tetragonal antiperovskite Mn3GeN (I4/mcm): theory against experiment

Net moment: calculated: DFT-PBE 0.32 μB/atom | experiment: 0.158 μB (saturation moment per atom, T4 tetragonal, approximate, extrapolated to 0 K and infinite field)